Computed values

## BaZn₂Si₂ (barium zinc silicide) [I4/mmm]
r2SCAN meta-GGA results
modulus of elasticity in shear: 50.0 GPa
Young's modulus E: 120 GPa
transverse contraction ratio: 0.20
density ρ: 5.27 g cm⁻³
bulk modulus under hydrostatic loading: 67.7 GPa
elastic anisotropy (universal index): 0.20

## Ba₂YGaS₅ (barium yttrium gallium sulfide) [Cmc2₁]
r²SCAN+rVV10 results
modulus of elasticity in shear: 24.5 GPa
Young's modulus E: 62.7 GPa
transverse contraction ratio: 0.28
density ρ: 4.21 g cm⁻³
bulk modulus under hydrostatic loading: 46.4 GPa
elastic anisotropy (universal index): 0.94

## ScAgAu₂Ga₂ intermetallic [P3̄m1]
r2SCAN meta-GGA results
modulus of elasticity in shear: 31.7 GPa
Young's modulus E: 86.4 GPa
transverse contraction ratio: 0.36
density ρ: 10.7 g cm⁻³
bulk modulus under hydrostatic loading: 98.2 GPa
elastic anisotropy (universal index): 0.80

## Sc₃TiIr₄ intermetallic [P4/mmm]
r2SCAN meta-GGA results
modulus of elasticity in shear: 82.2 GPa
Young's modulus E: 215 GPa
transverse contraction ratio: 0.31
density ρ: 12.2 g cm⁻³
bulk modulus under hydrostatic loading: 187 GPa
elastic anisotropy (universal index): 0.20

## Ca₂Pd₆B (calcium palladium boride) [Fm3̄m]
r2SCAN meta-GGA results
modulus of elasticity in shear: 48.3 GPa
Young's modulus E: 128 GPa
transverse contraction ratio: 0.33
density ρ: 8.46 g cm⁻³
bulk modulus under hydrostatic loading: 125 GPa
elastic anisotropy (universal index): 0.13

## Ca2AlSi [Amm2]
r2SCAN meta-GGA results
modulus of elasticity in shear: 36.1 GPa
Young's modulus E: 86.2 GPa
transverse contraction ratio: 0.19
density ρ: 2.16 g cm⁻³
bulk modulus under hydrostatic loading: 46.5 GPa
elastic anisotropy (universal index): 0.21

## PbHfS₃ (lead hafnium sulfide) [Pnma]
r2SCAN meta-GGA results
modulus of elasticity in shear: 20.7 GPa
Young's modulus E: 51.1 GPa
transverse contraction ratio: 0.24
density ρ: 6.59 g cm⁻³
bulk modulus under hydrostatic loading: 29.9 GPa
elastic anisotropy (universal index): 1.2
experiment: density = 6.84 g/cm³ (orthorhombic, X-ray density)

## LuNiGa₂ intermetallic [Cmcm]
r2SCAN meta-GGA results
modulus of elasticity in shear: 65.2 GPa
Young's modulus E: 164 GPa
transverse contraction ratio: 0.26
density ρ: 9.55 g cm⁻³
bulk modulus under hydrostatic loading: 110 GPa
elastic anisotropy (universal index): 0.63

## Ca5InAl2 [I4/mcm]
r2SCAN meta-GGA results
modulus of elasticity in shear: 18.6 GPa
Young's modulus E: 46.3 GPa
transverse contraction ratio: 0.25
density ρ: 2.42 g cm⁻³
bulk modulus under hydrostatic loading: 30.1 GPa
elastic anisotropy (universal index): 0.93

## Sc3Mg2Pd2 [C2/m]
r2SCAN meta-GGA results
modulus of elasticity in shear: 29.1 GPa
Young's modulus E: 76.3 GPa
transverse contraction ratio: 0.31
density ρ: 4.53 g cm⁻³
bulk modulus under hydrostatic loading: 66.3 GPa
elastic anisotropy (universal index): 0.67

## Ag₆Zn₆In intermetallic [Immm]
r2SCAN meta-GGA results
modulus of elasticity in shear: 30.4 GPa
Young's modulus E: 82.2 GPa
transverse contraction ratio: 0.35
density ρ: 8.99 g cm⁻³
bulk modulus under hydrostatic loading: 92.7 GPa
elastic anisotropy (universal index): 0.52

## BaMgSbF [P4/nmm]
r²SCAN+rVV10 results
modulus of elasticity in shear: 26.8 GPa
Young's modulus E: 66.9 GPa
transverse contraction ratio: 0.25
density ρ: 4.90 g cm⁻³
bulk modulus under hydrostatic loading: 43.1 GPa
elastic anisotropy (universal index): 0.81

## Sr₂CuZn₃Ge₄ (strontium copper zinc germanide) [P4̄m2]
r2SCAN meta-GGA results
modulus of elasticity in shear: 32.4 GPa
Young's modulus E: 83.8 GPa
transverse contraction ratio: 0.30
density ρ: 6.11 g cm⁻³
bulk modulus under hydrostatic loading: 68.4 GPa
elastic anisotropy (universal index): 0.07

## Ba₈RhAu₂ intermetallic [C2/m]
r²SCAN+rVV10 results
modulus of elasticity in shear: 4.7 GPa
Young's modulus E: 12.4 GPa
transverse contraction ratio: 0.32
density ρ: 4.79 g cm⁻³
bulk modulus under hydrostatic loading: 11.6 GPa
elastic anisotropy (universal index): 2.4

## ZnBeSe₂ (zinc beryllium selenide) [R3m]
r2SCAN meta-GGA results
modulus of elasticity in shear: 39.1 GPa
Young's modulus E: 99.2 GPa
transverse contraction ratio: 0.27
density ρ: 4.83 g cm⁻³
bulk modulus under hydrostatic loading: 70.9 GPa
elastic anisotropy (universal index): 0.53

## La5Sb2AsN [P4/mmm]
r²SCAN+rVV10 results
modulus of elasticity in shear: 34.7 GPa
Young's modulus E: 89.0 GPa
transverse contraction ratio: 0.28
density ρ: 6.35 g cm⁻³
bulk modulus under hydrostatic loading: 68.4 GPa
elastic anisotropy (universal index): 0.41